Simulation summary

When HfInS [P4/nmm, No. 129] is calculated with HSE (remark: doubtful: it includes the strain energy of another functional's geometry), the E$_f$ is -0.79 eV/atom.
We ran GGA-PBEsol on Y$_2$Sc$_2$GaN$_5$ [Immm, No. 71] and found that its E$_f$ is -1.46 eV/atom.
We ran GGA-PBEsol on Ti3MoCo2 [Fmm2] and found that its E$_f$ is -0.25 eV/atom.
When KRb2BP2 [I4/mmm] is calculated with r²SCAN, the E$_f$ is -0.38 eV/atom.